Ca3GaAl (space group Cmcm) by r²SCAN => avg. Im ε<sub>inter</sub> for λ from 800 to 2500 nm 24
K<sub>2</sub>SnP<sub>2</sub>O<sub>7</sub> (space group P2<sub>1</sub>/c) by r²SCAN => stiffness matrix element C<sub>44</sub> 16.4 GPa, stiffness matrix element C<sub>55</sub> 22.6 GPa, stiffness matrix element C<sub>66</sub> 13.1 GPa, stiffness matrix element C<sub>15</sub> 10.2 GPa, stiffness matrix element C<sub>25</sub> 0.1 GPa, stiffness matrix element C<sub>35</sub> 9.7 GPa
Ba3Pd2In3 (space group Cmcm) by r²SCAN => volume per atom 31.3 Å³/atom
Ni<sub>9</sub>Pt<sub>2</sub>Cu (space group P4/mmm) by r²SCAN => D(E<sub>F</sub>) 1.10 per eV per atom